{"compound": "cyclo[CCCCHCHCH]* → CCHCHCHCC* on Mo(321)", "method": "r²SCAN+rVV10//rev-vdW-DF2", "remark": "the same calculation in rev-vdW-DF2 missed its lab check; the barrier may be too low, as DFT didn't follow the whole path", "activation barrier from the adsorbed reactant [eV]": 0.52}
{"compound": "H-transfer step from adsorbed CH2NH to the Ru(0001) surface, CH2NH* → CHNH* + H*", "method": "rev-vdW-DF2", "remark": "this method missed its lab check", "activation barrier from the adsorbed reactant [eV]": 0.13, "energy of the transition state relative to the gas-phase reactant [eV]": -1.82}
{"compound": "the reaction ring-C5* → CCCCC* on Rh(211)", "system": "ring-C5: a ring of bare carbon atoms", "method": "r²SCAN+rVV10//rev-vdW-DF2", "remark": "the same calculation in rev-vdW-DF2 missed its lab check; the surface itself rearranges; the slab's lower magnetic state isn't used", "activation barrier from the adsorbed reactant [eV]": 0.51}
{"compound": "H-transfer step from adsorbed CH3C(CH2)CH2 to the W(110) surface, CH3C(CH2)CH2* → CH3C(CH)CH2* + H*", "method": "rev-vdW-DF2", "remark": "this method missed its lab check", "activation barrier from the adsorbed reactant [eV]": 0.41}
{"compound": "the reaction Ir(CH2CHCH2)3* → Ir(CH2CHCH2)2(CH2CHCH)* + H* on Ir(211)", "method": "r²SCAN+rVV10//rev-vdW-DF2", "remark": "the same calculation in rev-vdW-DF2 missed its lab check", "activation barrier from the adsorbed reactant [eV]": 0.17, "energy of the transition state relative to the gas-phase reactant [eV]": -6.15}
{"compound": "loss of one I atom from adsorbed SiI2CH3 to the surface, forming SiICH3* and I*, on Si-terminated MoSi2(112) in the tetragonal phase", "method": "rev-vdW-DF2", "remark": "this method missed its lab check", "activation barrier from the adsorbed reactant [eV]": 0.39}